Calculated properties

Formula & Symmetry & System & Functional & Electron affinity (EA) [eV] \\
\hline
SrO2 & C2/c & (010) surface, 5.7 Å film & HISS & 0.96 \\